compound & space group & experiment & functional & calculated VBM–CBM gap [eV] \\
\hline
tetragonal AgI & P4/nmm & AgI (phase not stated): band gap 2.8 eV (298 K) & r²SCAN0 & 3.2 \\
Hg$_{2}$AsCl & R3m & - & PW91 & 0.0 \\